{"formula": "hydroxylated monoclinic HfO2(-111), with 2.3 terminal OH and 2.3 bridging OH per nm²", "case": "reaction Hf(NMe2)4 → Hf(NMe2)3* + NMe2* (Hf(NMe2)4 = tetrakis(dimethylamido)hafnium) at a full inhibitor layer of (dimethylamino)trimethylsilane (bound by SiMe3(NMe2) + H* → SiC3H9* + C2H7N; 3.1 per nm²), 1.31 nm² cell", "xc": "optB88-vdW//r2SCAN+rVV10", "remark": "not checked against measurements; from a constrained structure, not a true saddle", "transition-state energy (relative to the separated reactants) [eV]": 3.89, "activation barrier (from the adsorbed state) [eV]": 4.79, "shift of the transition-state energy by the inhibitor (inhibited less uninhibited surface, each at its best site) [eV]": 5.98}
{"formula": "methylated a-SiO2 slab modeling SiOCH, bearing 2.8 Si-CH3 groups and 1.4 OH groups per nm²", "case": "reaction O-H* + Ru(tmm)(CO)3 → O-Ru(CO)3(tmm·H)* (Ru(tmm)(CO)3 = tricarbonyl(trimethylenemethane)ruthenium) at a full inhibitor layer of (tert-butyl)(dimethylamino)dimethylsilane (bound by SiMe2(tBu)(NMe2) + H* → SiC6H15* + C2H7N; 0.7 per nm²), 1.45 nm² supercell, gas pressure 10 Pa", "xc": "transition-state theory on rev-vdW-DF2//r2SCAN+rVV10", "remark": "not checked against measurements; one patch of a glass that a learned potential made; the product can fall back, so it assumes a further step that takes 1 s; the slab may have a lower form; with estimated vibrations", "log10 of the net rate per site in s⁻¹, ignoring competing reactions (150 °C)": -20.3, "log10 of the net rate per site in s⁻¹, ignoring competing reactions (250 °C)": -19.1, "log10 of the net rate per site in s⁻¹, ignoring competing reactions (350 °C)": -18.2}
{"formula": "W(110), with half a layer of O in threefold hollows (2×1)", "case": "reaction Ru(EtCp)2 → C14H17Ru* + H* (by C-H scission, on the surface's metal atoms; Ru(EtCp)2 = bis(ethylcyclopentadienyl)ruthenium) at a full inhibitor layer of aniline (bound by aniline → C6H6N* + ½ H2; 3.5 per nm²), 1.70 nm² cell", "xc": "r2SCAN+rVV10", "remark": "an unconfirmed saddle; the inhibitors move aside, over an unknown barrier", "reacting C-H distance at the transition state [Å]": 1.66, "reacting H-W distance at the transition state [Å]": 1.88, "reacting C-W distance at the transition state [Å]": 2.38}
{"formula": "TiN (100), bare", "case": "reaction Cu(dmap)2 → Cu(dmap)* + dmap* (Cu(dmap)2 = bis(1-dimethylamino-2-propoxo)copper) at a full inhibitor layer of aniline (bound by aniline → C6H6N* + ½ H2; 4.5 per nm²), 1.78 nm² supercell, gas pressure 10 Pa", "xc": "transition-state theory on optB88-vdW//r2SCAN+rVV10", "remark": "not checked against measurements; a surface atom is drawn up, over an unknown barrier; from a constrained structure, not a true saddle; with estimated vibrations", "log10 of the reaction probability per collision (250 °C)": -43.4}
{"formula": "bare Cu(111)", "case": "reaction Ta(NtBu)(NMe2)3 → Ta(NtBu)(NMe2)2* + NMe2* (Ta(NtBu)(NMe2)3 = (tert-butylimido)tris(dimethylamido)tantalum) at a full inhibitor layer of aniline (bound by aniline → C6H6N* + ½ H2; 5.4 per nm²), less one molecule per cell,, 1.48 nm² cell, gas at 10 Pa", "xc": "transition-state theory on optB88-vdW//r2SCAN+rVV10", "remark": "not checked against measurements; a surface atom is drawn up, over an unknown barrier; from a constrained structure, not a true saddle; the final products' energy is unknown; the inhibitors move aside, over an unknown barrier; with estimated vibrations", "log10 of the net rate per site in s⁻¹, ignoring competing reactions (150 °C)": -29.7, "log10 of the net rate per site in s⁻¹, ignoring competing reactions (250 °C)": -25.1, "log10 of the net rate per site in s⁻¹, ignoring competing reactions (350 °C)": -21.9}
{"formula": "clean Ru(0001)", "case": "reaction Ru(EtCp)2 → C14H17Ru* + H* (by C-H scission; Ru(EtCp)2 = bis(ethylcyclopentadienyl)ruthenium) at a full inhibitor layer of phenol (bound by phenol → C6H5O* + ½ H2; 2.5 per nm²), less one molecule per cell,, 1.57 nm² supercell, gas pressure 10 Pa", "xc": "transition-state theory on optB88-vdW//r2SCAN+rVV10", "remark": "not checked against measurements; an unconfirmed saddle; with estimated vibrations", "Arrhenius activation energy of the reaction from the adsorbed state (250 °C) [eV]": 0.60, "log10 of the rate constant of the reaction from the adsorbed state in s⁻¹ (250 °C)": 7.1, "log10 of the reverse rate constant in s⁻¹ (250 °C)": 3.2, "log10 of the reaction probability per collision (250 °C)": -1.3}